In experiments on Ni2In (P63/mmc), a = 4.18, c = 5.13 Å (B82). We ran DFT (r2SCAN) on hexagonal Ni2In and found that its lattice constant a is 4.268 Å, its c is 5.190 Å, its mass per unit volume is 9.418 g/cc and its mean nearest-neighbour distance is 2.508 Å.